otherwise bare Y2O3(111) slab in the bixbyite structure carrying 9.3 adsorbed HCl per nm², cell area 1.94 nm²; r²SCAN+rVV10 (remark: a rebuilt layer, which a real surface needn't reach; from a provisional projection); mean ICOHP of the intact back bonds to O before the modification (lifted surface Y bonded to 3 Cl of the added atoms) -4.37 eV; mean ICOHP of the intact back bonds to O after the modification (lifted surface Y bonded to 3 Cl of the added atoms) -2.74 eV